Calculated properties

| crystal | case | theory | remark | result |
|---|---|---|---|---|
| amorphous Ga-Zn oxide (Ga:Zn = 1:2) | O atom (bonded to 2 Ga and 1 Zn; 3.09 Å from the defect) at interstitial H (charge +1; as a hydroxyl; nearest metals Ga at 2.5 Å, Zn at 2.5 Å, Zn at 2.8 Å, Ga at 3.0 Å and Zn at 3.3 Å) | LAK on r2SCAN geometries | such values missed their lab check; a learned potential made the glass; includes a lasting rearrangement of the glass | C_Q(¹⁷O) 5.45 MHz |
| amorphous In-Ga-Zn-O (In:Ga:Zn = 1:4:1) | O atom (bonded to 1 In, 2 Ga and 1 Zn; 2.98 Å from the defect) at an O vacancy holding two H (charge 0; as two H on metals; the missing O was bonded to 1 In, 1 Ga and 1 Zn; nearest metals Zn at 2.1 Å, Ga at 2.2 Å, In at 2.6 Å, Ga at 2.8 Å and Zn at 3.1 Å) | LAK on r2SCAN geometries | such values missed their lab check; a learned potential made the glass | C_Q(¹⁷O) 2.54 MHz |
| amorphous In-Ga-Zn-O (In:Ga:Zn = 2:1:3) | O atom (of a hydroxyl; neighbours In at 2.16 Å (which has 6 O), In at 2.20 Å (6 O), In at 2.36 Å (6 O); H at 0.975 Å; 0.98 Å from the defect) at interstitial H (charge +1; as a hydroxyl; nearest metals In at 2.5 Å, Zn at 2.6 Å, In at 2.6 Å, Zn at 2.7 Å and Zn at 2.8 Å) | HSE06 on r2SCAN geometries | such values missed their lab check; a learned potential made the glass | C_Q(¹⁷O) -5.95 MHz; asymmetry parameter η of the electric field gradient tensor 0.68 |
| amorphous oxide of Ga and Zn in the atomic ratio 1:1 | O atom (bonded to 2 Ga and 1 Zn; 2.44 Å from the defect) at an O vacancy holding one H (charge -1; as H on metal; the missing O was bonded to 2 Ga and 1 Zn; nearest metals Ga at 1.2 Å, Ga at 1.8 Å, Zn at 2.1 Å, Ga at 3.4 Å and Ga at 3.7 Å) | r2SCAN | such values missed their lab check; a learned potential made the glass; metals trap two of the electrons; the sign means little, as η is near 1 | C_Q(¹⁷O) 3.65 MHz; asymmetry parameter η of the electric field gradient tensor 0.92 |
| amorphous In-Ga-Zn-O (In:Ga:Zn = 5:1:3) | O atom (bonded to 1 In, 1 Ga and 2 Zn; 2.78 Å from the defect) at an O vacancy holding two H (charge +2; as one H on metal and a hydroxyl; the missing O was bonded to 2 In, 1 Ga and 1 Zn; nearest metals In at 2.2 Å, Zn at 2.2 Å, In at 2.3 Å, Ga at 2.3 Å and In at 3.4 Å) | LAK on r2SCAN geometries | such values missed their lab check; a learned potential made the glass | C_Q(¹⁷O) -2.05 MHz |
| amorphous InGaZnO4 (cooled at 3 K/ps) | O atom (bonded to 2 Ga and 1 Zn at 1.84 to 2.13 Å), defect-free, quenched sample 6 | LAK on r2SCAN geometries | such values missed their lab check; a learned potential made the glass; the sign means little, as η is near 1 | C_Q(¹⁷O) -5.04 MHz |
| amorphous oxide of In and Ga in the atomic ratio 1:1 | O atom (bonded to 3 In at 2.01 to 2.10 Å), defect-free quenched configuration #6 | LAK on r2SCAN geometries | such values missed their lab check; a learned potential made the glass | C_Q(¹⁷O) 5.02 MHz |
| amorphous In-Ga-Zn-O (In:Ga:Zn = 2:3:1) | O atom (bonded to 1 In, 1 Ga and 1 Zn; 3.79 Å from the defect) at an O vacancy with one H 3.4 Å away (charge -1; as H on metal; the missing O was bonded to 2 In, 1 Ga and 1 Zn; the metals nearest to the vacant site are In at 1.5 Å, In at 1.8 Å, In at 2.6 Å, In at 2.8 Å and Ga at 3.4 Å) | r2SCAN | such values missed their lab check; a learned potential made the glass; metals trap two of the electrons, and in HSE06 such forms are almost never as stable as charge +1 | C_Q(¹⁷O) -4.77 MHz; asymmetry parameter η of the electric field gradient tensor 0.22 |
| amorphous In-Ga oxide (In:Ga = 2:1) | O atom (neighbours Ga at 1.93 Å (which has 5 O), In at 2.16 Å (5 O), In at 2.20 Å (6 O), In at 2.25 Å (5 O); 2.39 Å from the defect) at an O vacancy holding one H (charge +1; as H on metal; the missing O was bonded to 2 In and 2 Ga; nearest metals Ga at 2.0 Å, In at 2.0 Å, In at 2.2 Å, Ga at 2.5 Å and Ga at 3.7 Å) | r2SCAN | such values missed their lab check; a learned potential made the glass | C_Q(¹⁷O) 3.38 MHz; asymmetry parameter η of the electric field gradient tensor 0.82 |
| amorphous oxide of In and Zn in the atomic ratio 2:1 | O atom (bonded to 3 In and 1 Zn; 3.65 Å from the defect) at an O vacancy holding two H (charge +2; as one H on metal and a hydroxyl; the missing O was bonded to 1 In and 2 Zn; nearest metals Zn at 1.7 Å, In at 2.1 Å, Zn at 2.5 Å, In at 3.4 Å and In at 3.5 Å) | HSE06 on r2SCAN geometries | such values missed their lab check; a learned potential made the glass | C_Q(¹⁷O) 1.17 MHz |
| amorphous In-Ga-Zn-O (In:Ga:Zn = 1:1:2) | O atom (bonded to 4 In at 2.07 to 2.47 Å), defect-free quenched configuration #7 | r2SCAN with semicore states | such values missed their lab check; a learned potential made the glass | C_Q(¹⁷O) -4.03 MHz |
| amorphous In-Ga-Zn oxide (In:Ga:Zn = 1:3:6) | O atom (bonded to 1 Ga and 2 Zn; 3.28 Å from the defect) at interstitial H (charge -1; as H on metal; nearest metals Zn at 1.7 Å, Ga at 1.9 Å, Zn at 2.1 Å, Ga at 2.4 Å and Zn at 2.9 Å) | LAK on r2SCAN geometries | such values missed their lab check; a learned potential made the glass; usually not the lowest form at this charge | C_Q(¹⁷O) 3.66 MHz |
| amorphous oxide of Ga and Zn in the atomic ratio 1:5 | O atom (bonded to 4 Zn; 3.15 Å from the defect) at an O vacancy holding two H (charge +2; as one H on metal and a hydroxyl; the missing O was bonded to 4 Zn; nearest metals Zn at 1.9 Å, Zn at 2.0 Å, Zn at 2.4 Å, Zn at 2.7 Å and Zn at 3.5 Å) | HSE06 on r2SCAN geometries | such values missed their lab check; a learned potential made the glass | C_Q(¹⁷O) -2.65 MHz |
| amorphous In-Ga-Zn-O (In:Ga:Zn = 3:2:1) | O atom (bonded to 3 In; 2.91 Å from the defect) at an O vacancy holding one H (charge -1; as H on metal; the missing O was bonded to 2 In, 1 Ga and 1 Zn; nearest metals Ga at 1.9 Å, Zn at 2.1 Å, In at 2.2 Å, In at 2.4 Å and In at 3.6 Å) | LAK on r2SCAN geometries | such values missed their lab check; a learned potential made the glass; it may ionize in a larger cell; metals trap two of the electrons, and in HSE06 such forms are almost never as stable as charge +1 | C_Q(¹⁷O) 4.94 MHz |
| amorphous oxide of In and Zn in the atomic ratio 1:2 | O atom (bonded to 2 In and 2 Zn; 3.41 Å from the defect) at interstitial H (charge +1; as a hydroxyl; nearest metals Zn at 2.5 Å, Zn at 2.5 Å, Zn at 2.7 Å, Zn at 2.7 Å and In at 2.8 Å) | HSE06 on r2SCAN geometries | such values missed their lab check; a learned potential made the glass | C_Q(¹⁷O) -3.52 MHz |
| amorphous In-Ga-Zn oxide (In:Ga:Zn = 10:1:1) | O atom (bonded to 4 In; 3.90 Å from the defect) at an O vacancy with one H 3.6 Å away (charge -1; as H on metal; the missing O was bonded to 3 In and 1 Zn; the metals nearest to the vacant site are In at 1.7 Å, In at 2.0 Å, In at 2.3 Å, In at 3.5 Å and In at 3.9 Å) | LAK on r2SCAN geometries | such values missed their lab check; a learned potential made the glass; it may ionize in a larger cell; metals trap two of the electrons, and in HSE06 such forms are almost never as stable as charge +1 | C_Q(¹⁷O) 1.49 MHz |
| amorphous oxide of In and Zn in the atomic ratio 1:1 | O atom (bonded to 2 In and 2 Zn; 2.71 Å from the defect) at interstitial H (charge -1; as H on metal; nearest metals Zn at 1.6 Å, Zn at 1.6 Å, In at 2.9 Å, In at 2.9 Å and In at 3.2 Å) | r2SCAN | such values missed their lab check; a learned potential made the glass; usually not the lowest form at this charge; includes a lasting rearrangement of the glass | C_Q(¹⁷O) 1.19 MHz; asymmetry parameter η of the electric field gradient tensor 0.48 |
| amorphous In-Ga-Zn-O (In:Ga:Zn = 1:2:1) | O atom (bonded to 2 Ga and 2 Zn; 3.27 Å from the defect) at an O vacancy (charge 0; the missing O was bonded to 2 Ga and 1 Zn; nearest metals Ga at 1.6 Å, Ga at 1.9 Å, Zn at 2.6 Å, Ga at 3.0 Å and Ga at 3.1 Å) | LAK on r2SCAN geometries | such values missed their lab check; a learned potential made the glass | C_Q(¹⁷O) -2.73 MHz |
| amorphous oxide of In and Zn in the atomic ratio 1:3 | O atom (bonded to 4 Zn; 3.31 Å from the defect) at interstitial H (charge -1; as H on metal; nearest metals Zn at 1.6 Å, Zn at 1.7 Å, Zn at 2.7 Å, In at 2.9 Å and Zn at 3.2 Å) | HSE06 on r2SCAN geometries | such values missed their lab check; a learned potential made the glass; usually not the lowest form at this charge; includes a lasting rearrangement of the glass | C_Q(¹⁷O) -1.55 MHz |
| amorphous In-Ga-Zn oxide (In:Ga:Zn = 2:1:2) | O atom (bonded to 2 In and 1 Ga; 2.90 Å from the defect) at interstitial H (charge -1; as a hydroxyl; nearest metals Zn at 2.4 Å, Zn at 2.5 Å, In at 2.7 Å, In at 2.9 Å and In at 3.0 Å) | LAK on r2SCAN geometries | such values missed their lab check; a learned potential made the glass; it may ionize in a larger cell; metals trap two of the electrons, and in HSE06 such forms are almost never as stable as charge +1; includes a lasting rearrangement of the glass | C_Q(¹⁷O) 5.54 MHz |
| amorphous oxide of Ga and Zn in the atomic ratio 5:1 | O atom (bonded to 2 Ga; 3.95 Å from the defect) at an O vacancy (charge +2; the missing O was bonded to 3 Ga and 1 Zn; nearest metals Zn at 2.3 Å, Ga at 2.4 Å, Ga at 2.5 Å, Ga at 2.6 Å and Ga at 3.2 Å) | LAK on r2SCAN geometries | such values missed their lab check; a learned potential made the glass; includes a lasting rearrangement of the glass; the sign means little, as η is near 1 | C_Q(¹⁷O) 4.83 MHz |
| amorphous oxide of In and Zn in the atomic ratio 5:1 | O atom (bonded to 4 In; 2.92 Å from the defect) at an O vacancy (charge +2; the missing O was bonded to 3 In; nearest metals In at 1.9 Å, In at 2.1 Å, In at 3.0 Å, In at 3.6 Å and In at 3.7 Å) | LAK on r2SCAN geometries | such values missed their lab check; a learned potential made the glass; includes a lasting rearrangement of the glass | C_Q(¹⁷O) 1.69 MHz |
| amorphous In-Ga-Zn-O (In:Ga:Zn = 1:3:2) | O atom (bonded to 1 In, 1 Ga and 2 Zn; 3.59 Å from the defect) at an O vacancy (charge 0; the missing O was bonded to 2 Ga and 2 Zn; nearest metals Zn at 1.5 Å, Ga at 1.5 Å, Zn at 2.3 Å, Ga at 2.3 Å and Ga at 3.5 Å) | LAK on r2SCAN geometries | such values missed their lab check; a learned potential made the glass | C_Q(¹⁷O) 3.76 MHz |
| amorphous oxide of In and Zn in the atomic ratio 1:5 | O atom (bonded to 4 Zn; 3.38 Å from the defect) at interstitial H (charge -1; as a hydroxyl; nearest metals Zn at 2.2 Å, Zn at 2.3 Å, Zn at 2.4 Å, Zn at 2.4 Å and Zn at 2.5 Å) | HSE06 on r2SCAN geometries | such values missed their lab check; a learned potential made the glass; metals trap two of the electrons, and in HSE06 such forms are almost never as stable as charge +1; includes a lasting rearrangement of the glass | C_Q(¹⁷O) -2.45 MHz |
| amorphous oxide of In and Ga in the atomic ratio 3:1 | O atom (bonded to 2 In and 2 Ga; 3.31 Å from the defect) at an O vacancy (charge 0; the missing O was bonded to 2 In and 1 Ga; nearest metals In at 1.9 Å, In at 2.1 Å, Ga at 2.1 Å, In at 3.4 Å and In at 3.5 Å) | HSE06 on r2SCAN geometries | such values missed their lab check; a learned potential made the glass; it may ionize in a larger cell | C_Q(¹⁷O) 3.15 MHz |
| amorphous In-Ga-Zn-O (In:Ga:Zn = 2:1:1) | O atom (bonded to 2 In, 1 Ga and 1 Zn; 2.70 Å from the defect) at an O vacancy (charge +2; the missing O was bonded to 2 Ga and 1 Zn; nearest metals Ga at 1.8 Å, Zn at 1.9 Å, Ga at 2.7 Å, Ga at 2.7 Å and Ga at 3.4 Å) | LAK on r2SCAN geometries | such values missed their lab check; a learned potential made the glass | C_Q(¹⁷O) 2.92 MHz |
| amorphous oxide of In and Ga in the atomic ratio 1:5 | O atom (bonded to 1 In and 3 Ga at 1.85 to 2.29 Å), defect-free quenched configuration #8 | r2SCAN with semicore states | such values missed their lab check; a learned potential made the glass; the sign means little, as η is near 1 | C_Q(¹⁷O) 3.09 MHz |
| amorphous Ga2O3 | O atom (bonded to 3 Ga; 3.39 Å from the defect) at an O vacancy with one H 2.4 Å away (charge -1; as H on metal; the missing O was bonded to 4 Ga; the metals nearest to the vacant site are Ga at 1.2 Å, Ga at 1.5 Å, Ga at 3.2 Å, Ga at 3.4 Å and Ga at 3.4 Å) | r2SCAN | such values missed their lab check; a learned potential made the glass; metals trap two of the electrons | C_Q(¹⁷O) 4.81 MHz; asymmetry parameter η of the electric field gradient tensor 0.30 |
| amorphous In2O3 | O atom (bonded to 4 In; 3.40 Å from the defect) at interstitial H (charge -1; as a hydroxyl; nearest metals In at 2.6 Å, In at 2.7 Å, In at 2.7 Å, In at 2.9 Å and In at 3.5 Å) | r2SCAN | such values missed their lab check; a learned potential made the glass; it may ionize in a larger cell; metals trap two of the electrons, and in HSE06 such forms are almost never as stable as charge +1; includes a lasting rearrangement of the glass | C_Q(¹⁷O) 2.85 MHz; asymmetry parameter η of the electric field gradient tensor 0.86 |
| amorphous In-Ga-Zn-O (In:Ga:Zn = 3:1:2) | O atom (neighbours Ga at 1.87 Å (which has 4 O), In at 2.10 Å (5 O), In at 2.21 Å (6 O); 2.52 Å from the defect) at an O vacancy with one H 2.8 Å away (charge -1; as H on metal; the missing O was bonded to 2 In, 1 Ga and 1 Zn; the metals nearest to the vacant site are In at 1.5 Å, In at 2.1 Å, Zn at 2.2 Å, Ga at 2.2 Å and Ga at 3.4 Å) | LAK on r2SCAN geometries | such values missed their lab check; a learned potential made the glass; metals trap two of the electrons, and in HSE06 such forms are almost never as stable as charge +1 | C_Q(¹⁷O) 4.53 MHz; asymmetry parameter η of the electric field gradient tensor 0.53 |
| amorphous In-Ga-Zn-O (In:Ga:Zn = 3:1:1) | O atom (bonded to 3 In at 2.03 to 2.13 Å), defect-free quenched configuration #8 | LAK on r2SCAN geometries | such values missed their lab check; a learned potential made the glass | C_Q(¹⁷O) 5.41 MHz |
| amorphous In-Ga-Zn-O (In:Ga:Zn = 1:1:4) | O atom (bonded to 1 Ga and 3 Zn; 3.57 Å from the defect) at interstitial H (charge +1; as a hydroxyl; nearest metals Zn at 2.3 Å, Ga at 2.6 Å, Ga at 2.7 Å, In at 2.9 Å and Zn at 2.9 Å) | r2SCAN | such values missed their lab check; a learned potential made the glass; the sign means little, as η is near 1 | C_Q(¹⁷O) 3.47 MHz; asymmetry parameter η of the electric field gradient tensor 0.97 |